Task: estimate the r2SCAN+rVV10 result for a C atom (in CHO2; bonded to H and 2 O) of reacted HCOOH (split into CHO2 (on Zn) and H (on O)) on ZnO(10-10) (wurtzite), hydroxylated, with 3.0 terminal OH/nm², 3.0 bridging OH/nm² and 3.0 H2O/nm² (adsorbate coverage of 0.75 per nm²) (remark: other products may be lower).
Answer: C–H bond length 1.11 angstrom, minimum bond distance r_min(C–O) 1.25 angstrom, maximum C–O bond length 1.26 angstrom and z − z(top heavy atom of the adsorbate-free surface) 1.0 angstrom

Task: estimate the r2SCAN+rVV10 result for a C atom (in C6H14N; bonded to H, N and 2 C; C-N 1.50 Å, C-C 1.53 Å) of the adsorbed product of the step SiH3(NiPr2) → SiH3* + NiPr2* on Mo(110)-(2×1) with 0.5 ML of O in threefold hollow sites (adsorbate coverage of 0.89 per nm²) (remark: the product may have lower forms).
Answer: C–H bond length 1.10 angstrom and z − z(top heavy atom of the adsorbate-free surface) 1.8 angstrom

Q: What does r2SCAN+rVV10 give for a C atom (bonded to 2 H and 2 C; one of 2 alike) of intact adsorbed BuNH2 on adsorbate-free Co (0001) facet (adsorbate coverage of 1.19 per nm²)?
A: The C–H bond length is 1.10 angstrom, the C–C bond length is 1.52 angstrom and the z − z(top heavy atom of the adsorbate-free surface) is 3.5 angstrom.

Task: estimate the r2SCAN+rVV10 result for a C atom (bonded to 3 H and C; one of 6 alike) of intact adsorbed Mo(NtBu)2(NMe2)2 on am-Al2O3 with a surface OH concentration of 7.2 per nm² (adsorbate coverage of 0.45 per nm²) (remark: one small patch, and a learned potential made the glass; the surface is metastable, as it has a lower form; at best metastable, as a reacted form is lower; a bond of the surface opens).
Answer: C–H bond length 1.09 angstrom, C–C bond length 1.53 angstrom and z − z(top heavy atom of the adsorbate-free surface) 3.6 angstrom

Q: What does r2SCAN+rVV10 give for a C atom (in CH3; bonded to 3 H, and to Si of the surface) of reacted InMe3 (split into CH3In (on Co and Si), CH3 (on Co and Si) and CH3 (on Si)) on pristine CoSi2(111) terminated by a complete Si–Co–Si triple layer (adsorbate coverage of 0.91 per nm²) (remark: other products may be lower)?
A: The C–H bond length is 1.09 angstrom, the adsorbate–surface C–Si bond length is 1.90 angstrom and the z − z(top heavy atom of the adsorbate-free surface) is 1.9 angstrom.

Task: estimate the r2SCAN+rVV10 result for a C atom (in C6H14NSi; bonded to 2 H and C, and to Si of the surface; C-C 1.58 Å, C-surface Si 1.88 Å) of reacted SiH3(NiPr2) (split into C6H14NSi (on N and Si), H (on Si) and 2 × H (on N)) on bare β-Si3N4(0001) (coverage 0.67 per nm²) (remark: the surface is metastable, as it has a lower form; other products may be lower).
Answer: C–H bond length 1.10 angstrom and z − z(top heavy atom of the adsorbate-free surface) 1.5 angstrom

Task: estimate the r2SCAN+rVV10 result for a C atom (in C5H7O2; bonded to 3 H and C; one of 2 alike) of reacted acetylacetone (enol) (split into C5H7O2 (on Zr) and H (on O)) on pristine monoclinic ZrO2(001) (adsorbate coverage of 0.93 per nm²) (remark: the surface is metastable, as it has a lower form; other products may be lower).
Answer: C–H bond length 1.09 angstrom, C–C bond length 1.49 angstrom and z − z(top heavy atom of the adsorbate-free surface) 2.5 angstrom